Simulation summary

osmium diphosphide (101)/germanium(110) stack, coincidence cell 2
functional: r²SCAN+rVV10
work of separation: 2.09 J/m²
shortest distance across: 2.32 Å
interface dipole: 0.390 eV

Pt2B(0001)/copper(111) stack
functional: r²SCAN+rVV10
work of separation: 3.90 J/m²
shortest distance across: 2.46 Å
contact potential: 0.502 eV

I41/amd Sn(110) on I4/mcm Mo2B(211)
functional: r²SCAN+rVV10
work of separation: 2.76 J/m²
shortest distance across: 2.32 Å
contact potential: -0.203 eV

aluminum(110)/sodium sulfide (110) stack, coincidence cell 3
functional: r²SCAN+rVV10
remark: this method failed a lab check: work of separation
work of separation: 0.623 J/m²

platinum tetrafluoride (100)/indium monoselenide (0001) [P6_3/mmc] stack, coincidence cell 2
functional: r²SCAN+rVV10
work of separation: 0.448 J/m²
shortest distance across: 2.68 Å
interface dipole: 3.98 eV

palladium(111)/sodium phosphide (10-10) stack, coincidence cell 3
functional: r²SCAN+rVV10
remark: this method failed a lab check: work of separation
work of separation: 1.75 J/m²

calcium zirconate (100)/copper gallium diselenide (110) stack
functional: r²SCAN+rVV10
work of separation: 1.11 J/m²
shortest distance across: 1.86 Å
interface dipole: -1.15 eV

beryllium selenide (110)/zinc rhodium oxide (110) stack
functional: r²SCAN+rVV10
work of separation: 1.98 J/m²
shortest distance across: 1.50 Å
interface dipole: 0.0490 eV

Y2BiO2(103)/tungsten monoboride (001) stack
functional: r²SCAN+rVV10
work of separation: 1.75 J/m²
shortest distance across: 2.12 Å
contact potential: -0.712 eV

molybdenum trioxide (100)/CaGa2As2(10-14) stack
functional: r²SCAN+rVV10
work of separation: 0.905 J/m²
shortest distance across: 1.96 Å
interface dipole: 2.61 eV

thorium monoselenide (100)/lead selenide (100) stack
functional: r²SCAN+rVV10
remark: this method failed a lab check: work of separation
work of separation: 1.25 J/m²

Pm-3m LaZn(110) on F-43m HoAuSn(110)
functional: r²SCAN+rVV10
remark: this method failed a lab check: work of separation
work of separation: 2.18 J/m²

Co2MnAl(100)/Ir2Si(100) stack
functional: r²SCAN+rVV10
work of separation: 4.37 J/m²
shortest distance across: 2.48 Å
contact potential: -0.704 eV

aluminum fluoride (10-14)/aluminum tantalate (010) stack
functional: r²SCAN+rVV10
work of separation: 1.45 J/m²
shortest distance across: 1.76 Å
interface dipole: 2.93 eV

Rh(111) on CaCO3(10−14) (calcite structure)
functional: r²SCAN+rVV10
remark: this method failed a lab check: a work of adhesion's change between two substrates
work of separation: 0.810 J/m²
work of adhesion (at most twice the metal's surface energy): 0.812 J/m²
contact angle: 134 degrees

C2/m CoGe(110) on P63/mmc Ru(0001)
functional: r²SCAN+rVV10
work of separation: 4.32 J/m²
shortest distance across: 2.34 Å
contact potential: -0.252 eV

Cmcm ZrGe2(001) on Cmce LaOS(110)
functional: r²SCAN+rVV10
remark: this method failed a lab check: work of separation
work of separation: 1.19 J/m²

copper(111)/niobium(110) stack
functional: r²SCAN+rVV10
work of separation: 3.85 J/m²
shortest distance across: 2.51 Å
contact potential: 0.210 eV

lanthanum dihydride (110)/hafnium(10-11) stack
functional: r²SCAN+rVV10
work of separation: 1.90 J/m²
shortest distance across: 2.07 Å
contact potential: -2.24 eV

P4/nmm HfSiS(001) on P4/nmm ZrSiS(001)
functional: r²SCAN+rVV10
work of separation: 1.23 J/m²
shortest distance across: 2.80 Å
contact potential: -0.0665 eV

Nb5Se4(110)/cubic tantalum nitride (100) stack
functional: r²SCAN+rVV10
work of separation: 1.37 J/m²
shortest distance across: 2.18 Å
contact potential: 0.715 eV

hexagonal cadmium sulfide (0001)A/rhombohedral gallium oxide (0001) stack
functional: r²SCAN+rVV10
work of separation: 1.09 J/m²
shortest distance across: 2.32 Å
interface dipole: -0.202 eV

potassium hexachloropalladate(IV) (111)/La2GeI2(0001) stack
functional: r²SCAN+rVV10
work of separation: 0.188 J/m²
shortest distance across: 3.52 Å
interface dipole: 0.912 eV

PrMg(100)/titanium nitride (100) stack
functional: r²SCAN+rVV10
work of separation: 1.43 J/m²
shortest distance across: 2.55 Å
contact potential: -0.204 eV